Q: What does SOGGA give for the Sc-Ru-Pt compound Sc<sub>2</sub>RuPt (space group P4/mmm) (+2% (100) biaxial strain)?
A: The E(ε) − E(0) is 12.13 meV/atom and the avg. in-plane stress (+ = tension) is 5.942 GPa.

Q: What does LAK give for SrAsH (space group P21/m) (+0.8% biaxial strain in the (010) plane)?
A: The E(ε) − E(0) is 0.591 meV/atom and the avg. in-plane stress (+ = tension) is 0.526 GPa.

Q: What does r2SCAN give for BiSbIn<sub>2</sub>O<sub>6</sub> (space group Pmn2<sub>1</sub>) (ε_[001] = -1%, uniaxial)?
A: The E(ε) − E(0) is 0.591 meV/atom and the longitudinal stress in uniaxial tension (+) or compression (−) is -1.380 GPa.

Q: What does LDA give for GeSi<sub>7</sub> (space group P-4m2) (+4.5% (001) biaxial strain)?
A: The E(ε) − E(0) is 37.96 meV/atom and the avg. in-plane stress (+ = tension) is 6.404 GPa.

Q: What does PET-OMAD-S (machine-learned potential) give for Zn<sub>5</sub>S<sub>4</sub>Te (space group P3m1) (ε_[1-100] = -1%, uniaxial)?
A: The E(ε) − E(0) is 0.547 meV/atom and the longitudinal stress in uniaxial tension (+) or compression (−) is -0.840 GPa.

Q: What does LDA give for SeTe<sub>2</sub> (space group P1) (+0.5% (001) biaxial strain)?
A: The E(ε) − E(0) is 0.518 meV/atom and the avg. in-plane stress (+ = tension) is 0.559 GPa.

Q: What does CHGNet 0.3.0 (machine-learned potential) give for GaInPAs (space group R3m) (ε<sub>biax</sub> = -4.5% in the (0001) plane, all other strains zero)?
A: The E(ε) − E(0) is 38.86 meV/atom and the avg. in-plane stress (+ = tension) is -6.737 GPa.

Q: What does r2SCAN+D3(BJ) give for W2SnS3Se3 (space group Cm) (-1.6% biaxial strain in the (001) plane)?
A: The E(ε) − E(0) is 7.052 meV/atom and the avg. in-plane stress (+ = tension) is -3.466 GPa.

Q: What does GFN1-xTB (tight binding) give for Sn<sub>4</sub>GeSi<sub>3</sub> (space group R3m) (strained +2.25% in shear between [1-100] and [0001])?
A: The E(ε) − E(0) is 0.662 meV/atom and the shear stress component is 0.332 GPa.

Task: estimate the PBEsol result for 15R-SiC (+0.8% (11-20) biaxial strain).
Answer: E(ε) − E(0) 2.244 meV/atom and avg. in-plane stress (+ = tension) 4.304 GPa

Q: What does GFN1-xTB (tight binding) give for wurtzite InP (space group P6<sub>3</sub>mc) (-0.8% (11-20) biaxial strain)?
A: The E(ε) − E(0) is 1.265 meV/atom and the avg. in-plane stress (+ = tension) is -0.930 GPa.

Task: estimate the PBEsol result for the magnesium cadmium zinc oxide Mg<sub>2</sub>CdZn<sub>3</sub>O<sub>6</sub> (space group P3m1) (+0.8% (10-10) biaxial strain).
Answer: E(ε) − E(0) 1.154 meV/atom and avg. in-plane stress (+ = tension) 2.256 GPa

Q: What does PBEsol give for Ca<sub>2</sub>PF (space group Pmmn) (+3% (001) biaxial strain)?
A: The E(ε) − E(0) is 11.89 meV/atom and the avg. in-plane stress (+ = tension) is 2.899 GPa.

Q: What does r2SCAN give for the scandium calcium bismuth oxide ScCa<sub>2</sub>BiO<sub>6</sub> (space group R3) (strained +3.38% in shear between [0001] and [11-20])?
A: The E(ε) − E(0) is 3.463 meV/atom and the shear stress component is 2.478 GPa.

Q: What does PBEsol give for alpha-SnS (space group Pnma) (+3% biaxial strain in the (100) plane) (remark: doubtful: it relaxed to a cell whose proportions differ from the given one's by over 8%)?
A: The E(ε) − E(0) is 10.04 meV/atom and the avg. in-plane stress (+ = tension) is 2.246 GPa.

Task: estimate the PET-MAD-S 1.6 (machine-learned potential) result for Li4AgCl5 (space group R3m) (-1% uniaxial strain along [1-100]).
Answer: E(ε) − E(0) 0.153 meV/atom and longitudinal stress in uniaxial tension (+) or compression (−) -0.207 GPa

Task: estimate the r2SCAN+D4 result for the magnesium bismuth oxide MgBiO<sub>3</sub> (space group R-3) (-2% (10-10) biaxial strain).
Answer: E(ε) − E(0) 8.389 meV/atom and avg. in-plane stress (+ = tension) -5.084 GPa

Task: estimate the PBEsol result for the magnesium cadmium sulfide Mg<sub>2</sub>Cd<sub>3</sub>S<sub>5</sub> (space group R-3m) (-2% (10-10) biaxial strain).
Answer: E(ε) − E(0) 7.380 meV/atom and avg. in-plane stress (+ = tension) -3.224 GPa

Task: estimate the SevenNet-l3i5 (machine-learned potential) result for Ga<sub>4</sub>N<sub>3</sub>As (space group P3m1) (-1.5% (10-10) biaxial strain).
Answer: E(ε) − E(0) 3.349 meV/atom and avg. in-plane stress (+ = tension) -2.684 GPa

Task: estimate the r2SCAN result for BaCa2Br6 (space group P-31m) (+1.2% uniaxial strain along [0001]).
Answer: E(ε) − E(0) 0.213 meV/atom and longitudinal stress in uniaxial tension (+) or compression (−) 0.154 GPa

Q: What does rev-vdW-DF2 give for MoSTe (space group R3m) (ε<sub>biax</sub> = +2% in the (0001) plane, all other strains zero)?
A: The E(ε) − E(0) is 10.36 meV/atom and the avg. in-plane stress (+ = tension) is 3.871 GPa.

Q: What does r2SCAN give for the francium rubidium hydride Fr<sub>2</sub>RbH<sub>3</sub> (space group I4/mmm) (-3% (100) biaxial strain)?
A: The E(ε) − E(0) is 4.156 meV/atom and the avg. in-plane stress (+ = tension) is -0.718 GPa.

Task: estimate the r2SCAN+D3(BJ) result for Bi<sub>2</sub>S<sub>2</sub>Se (space group R-3m) (ε_[1-100] = -0.8%, uniaxial).
Answer: E(ε) − E(0) 0.369 meV/atom and longitudinal stress in uniaxial tension (+) or compression (−) -0.550 GPa

Task: estimate the PBEsol result for TlLi<sub>2</sub>PO<sub>4</sub> (space group I-42m) (uniaxial [100] strain of -1.5%, laterally clamped).
Answer: E(ε) − E(0) 1.207 meV/atom and longitudinal stress in uniaxial tension (+) or compression (−) -1.589 GPa